First-principles data

LaScNi2Sn2 in P-3m1, (10-10) surface, 15.3 Å film; r2SCAN+SOC; work function: 4.59 eV
hexagonal ZnLaMg in P-62m; DFT-HSE06; density of states within about 0.2 eV of the Fermi level: 0.755 states/eV per atom
cubic Bi2Mg6N in Fm-3m; MACE-MPA-0 (machine-learned potential); lowest optical phonon at the zone centre (negative if imaginary): 55.75 cm⁻¹
orthorhombic AlAgO2 in Pna2_1, B-for-Al substitution (B_Al), 1 out of 8; DFT-r2SCAN; lattice constant a: 5.317 Å; lattice constant b: 6.932 Å; lattice constant c: 5.325 Å; mean distance from the doped site to its 4 nearest neighbours: 1.494 Å; change in volume per atom: -3.632 %
AgCu5 in Amm2, (010) surface, 7.9 Å film; HISS; density of states within about 0.2 eV of the Fermi level: 0.238 states/eV per atom
hexagonal ZnCd2S3 in P6_3mc, (10-10)-oriented surface, 3.5 Å slab; HSE12; ionization potential: 6.52 eV
rhombohedral Sn2Pd3Mg2 in R3m, Li-for-Pd substitution (Li_Pd) (site 2 of 3), 1 out of 12; DFT-PBEsol; substitution energy: 0.94 eV
tetragonal RhScLaSi2 in I-4m2, neutral Rh vacancy (V_Rh), 25-atom simulation cell; DFT-PBEsol; density of states within about 0.4 eV of the Fermi level: 0.448 states/eV per atom
tetragonal Cr2YbSi2 in I4/mmm; mBEEF (remark: 4f moments left out); density of states within about 0.2 eV of the Fermi level: 0.488 states/eV per atom; spin polarisation near the Fermi level: 18.38 %; largest spin moment on one atom: 0.147 μB
orthorhombic ReNbS2Te2 in Imm2, (110)-oriented surface, 15.3 Å slab; optPBE-vdW; density of states within about 0.2 eV of the Fermi level: 0.490 states/eV per atom
triclinic ordered NaInAs0.25P0.75 in P1; DFT-HSE06; bulk modulus: 34 GPa
triclinic Ge11Si in P1, neutral Ge vacancy (V_Ge) (site 2 of 6), 36-atom simulation cell; DFT-HSE06; calculated gap between filled and empty levels: 0.000 eV